Q: What does HSE06-D3(BJ)//r²SCAN+rVV10 give for the reaction Hf* + 4 F* + 3 Hhfac(g) → HfF(hfac)3(g) + 3 HF(g) at the added Hf atom (originally bonded to 6 F) on HfF4(100) with one added HfF4 unit (surface unit cell of 1.52 nm²) (remark: r2SCAN+rVV10 missed its lab check on which materials etch)?
A: The overall reaction energy per atom removed is 1.23 eV.

Q: What does RPBE//r²SCAN+rVV10 give for the reaction Hf* + 4 HCOOH(g) → Hf vacancy holding 4 H + Hf(HCOO)4(g) at a top Hf atom (originally bonded to 5 O) on amorphous HfO2 with an unpassivated surface (surface unit cell of 1.19 nm²) (remark: r2SCAN+rVV10 missed its lab check on which materials etch; one patch of a glass that a learned potential made)?
A: The overall reaction energy per atom removed is -2.12 eV.

Q: What does r²SCAN+rVV10 give for the etch reaction AlF3(s) + pyridine(g) → AlF3(py)(g) (py = pyridine) of AlF3(s) (R-3c)?
A: The overall reaction energy per atom removed is 1.42 eV.

Task: estimate the RPBE//r²SCAN+rVV10 result for the etch reaction MgCl2(s) + NMe3(g) → MgCl2(NMe3)(g) of bulk MgCl2 (R-3m) (remark: only r2SCAN+rVV10 has a lab check's verdict).
Answer: overall reaction energy per atom removed 0.55 eV

Task: estimate the ωB97M-V//r²SCAN+rVV10 result for the reaction Hf* + 4 F* + PMe3(g) → HfF4(PMe3)(g) at the added Hf atom (originally bonded to 6 F) on HfF4(100) with one added HfF4 unit (1.52 nm² cell) (remark: not checked against measurements).
Answer: overall reaction energy per atom removed 1.23 eV

Task: estimate the ωB97M-V//r²SCAN+rVV10 result for the etch reaction AgCl(s) + Hacac(g) → Ag(acac)(g) + HCl(g) of bulk AgCl (Fm-3m) (remark: only r2SCAN+rVV10 has a lab check's verdict).
Answer: overall reaction energy per atom removed 3.01 eV

Q: What does RPBE//r²SCAN+rVV10 give for the etch reaction LaF3(s) + pyridine(g) → LaF3(py)(g) (py = pyridine) of LaF3(s) (P-3c1) (remark: only r2SCAN+rVV10 has a lab check's verdict)?
A: The overall reaction energy per atom removed is 1.57 eV.

Task: estimate the RPBE//r²SCAN+rVV10 result for the etch reaction CuCl2(s) + CH3CN(g) → CuCl2(CH3CN)(g) of bulk CuCl2 (C2/m) (remark: only r2SCAN+rVV10 has a lab check's verdict).
Answer: overall reaction energy per atom removed 0.01 eV